Calculated properties

trigonal Ba2Pt3Zn6 in P31m, neutral H interstitial defect, relative to the pure elements, supercell of 33 atoms
functional: DFT-HSE06
remark: doubtful: it includes the strain energy of another functional's geometry
defect formation energy: -0.19 eV

monoclinic Cd4GeSe6 in Cc, Sb-on-Se substitution (site 1 of 6), 1 in every 24 substituted
functional: DFT-HSE06
remark: doubtful: the run may have ended in a false, metastable or unconverged electronic or spin state
theoretical maximum gap around the Fermi energy: 0.544 eV
theoretical energy gap between occupied and unoccupied states: 0.000 eV
total spin magnetic moment of the cell: 0.000 μB
largest local magnetic moment (spin contribution): 0.000 μB
experiment: undoped Cd4GeSe6 (Cc): band gap = 1.77 eV (single crystal, direct, photocurrent quantum yield spectra)

tetragonal Ni23AsSi8 in P4/mmm
functional: PBEsol+DMFT
largest local d moment surviving at long times in the paramagnet: 0.078 μB
largest instantaneous d-electron local moment: 1.009 μB

orthorhombic MnFe5Al6 in Cmmm, (010) surface plane, film thickness 6.1 Å
functional: DFT-HSE06
mean density of states in a window of roughly ±0.2 eV centred on E_F: 0.234 states/eV per atom
spin polarisation near the Fermi level: 15.85 %
largest local magnetic moment (spin contribution): 3.661 μB

orthorhombic Hf2Au8Zn in Immm, (001) surface plane, film thickness 12.7 Å
functional: DFT-r2SCAN
WF: 4.26 eV

monoclinic HfTi2MoC2N2 in C2
functional: DFT-r2SCAN
a-axis length: 6.177 angstrom
length of lattice vector b: 8.805 angstrom
cell length c: 4.381 angstrom
D_calc: 8.338 g cm⁻³
mean NN distance: 2.136 angstrom
average distance from Ti to its 6 nearest neighbors: 2.175 angstrom

tetragonal Ag2Al in P4/nmm
functional: DFT-HSE06
theoretical E_g: 0.00 eV

Ta2W2S7Te in P3m1, neutral S vacancy (site 5 of 7), 36-atom cell
functional: HSE06+D3(BJ)
mean density of states in a window of roughly ±0.4 eV centred on E_F: 0.229 states/eV per atom

orthorhombic Co4Ni in Immm, (010) surface plane, film thickness 7.0 Å
functional: rVV10
remark: doubtful: it includes the strain energy of another functional's geometry
specific surface energy: 2.68 J m⁻²

monoclinic Ti3WGe4Si4 in P2, Nb-on-Ti substitution (next to 6 Ge, 4 Si, 2 Ti and 2 W), 1 in every 6 substituted
functional: DFT-PBEsol
mean density of states in a window of roughly ±0.4 eV centred on E_F: 0.401 states/eV per atom

YNiGa in Pnma
functional: DFT-HSE06
theoretical E_g: 0.00 eV

tetragonal PtAl4Ga in P4/mmm
functional: r2SCAN-L
mean density of states in a window of roughly ±0.4 eV centred on E_F: 0.264 states/eV per atom

hexagonal Zr4C2SbS in P-6m2
functional: r2SCAN+rVV10+SOC
mean density of states in a window of roughly ±0.4 eV centred on E_F: 0.364 states/eV per atom

trigonal TiPt3Se8 in P-3m1, neutral Se vacancy defect (site 3 of 4), supercell of 36 atoms
functional: optB88-vdW
mean density of states in a window of roughly ±0.4 eV centred on E_F: 0.329 states/eV per atom

hexagonal LaFe3Ge2 in P6_3/mmc, neutral La antisite on the Fe site (7-fold site), supercell of 36 atoms
functional: HSE12
mean density of states in a window of roughly ±0.4 eV centred on E_F: 0.325 states/eV per atom
spin polarisation near the Fermi level: -9.49 %
largest local magnetic moment (spin contribution): 3.117 μB

Ca2Ag4ZnGa3 in P-4m2
functional: DFT (LDA)
mean density of states in a window of roughly ±0.4 eV centred on E_F: 0.464 states/eV per atom

tetragonal ordered SrAu2In0.5Ga1.5 in P-4m2, neutral Au vacancy defect (site 3 of 3), supercell of 30 atoms
functional: MS1
mean density of states in a window of roughly ±0.4 eV centred on E_F: 0.440 states/eV per atom

monoclinic ScPd6Ga2 in C2/m
functional: DFT-r2SCAN
min. internuclear distance: 2.514 angstrom

YRuAl11 in P-1, neutral Al vacancy (next to 12 Al, 1 Ru and 1 Y), 26-atom cell, from the pure elements
functional: DFT-PBEsol
defect formation energy: 0.90 eV

orthorhombic Al3BP3As in Pmm2
functional: DFT-HSE06
volume per atom: 18.6 Å³ per atom

PdNi2Ag3In9 in P3m1, neutral In vacancy (next to 3 Ag, 6 In, 1 Ni and 1 Pd), 45-atom cell
functional: BEEF-vdW
mean density of states in a window of roughly ±0.4 eV centred on E_F: 0.347 states/eV per atom

hexagonal Ir3Co in P-6m2, (11-20) surface plane, film thickness 8.1 Å
functional: DFT-PBEsol
mean NN distance: 2.504 angstrom
vertical distance between the film's topmost and bottommost nuclei: 6.497 angstrom
min. internuclear distance: 2.438 angstrom

monoclinic ordered AgAl0.5Ga0.5Se2 in Pc
functional: DFT-HSE06
ΔH_f: -0.67 eV/atom

monoclinic In5AlP5As in Pm
functional: DFT-HSE06
theoretical maximum gap around the Fermi energy: 1.445 eV
theoretical energy gap between occupied and unoccupied states: 1.445 eV